| crystal | symmetry | case | functional | result |
|---|---|---|---|---|
| LiYF4 | I41/a | temperature: 100 | HSE06 hybrid DFT | phonon thermal conductivity along c at 100 K from Boltzmann transport calculations with the HSE06 hybrid functional 32.22 W m⁻¹ K⁻¹ |
| InSb-IV | Cmcm | - | the bands' velocities (r2SCAN, with PBEsol's spin-orbit correction) | plasma frequency (r2SCAN, with any SOC correction) 6.28 eV |
| Ta6Zn7 | R-3m, no. 166 | (10-14) face | r2SCAN meta-GGA | electron work function 4.19 eV |
| Ti2PoO6 | Pnma, no. 62 | - | r2SCANh | clamped-ion dielectric permittivity ε(∞) 6.31; wavenumber of the lowest optical phonon at the Γ point -11 1/cm; highest optical phonon frequency for q → 0 including the nonanalytic term 869 1/cm |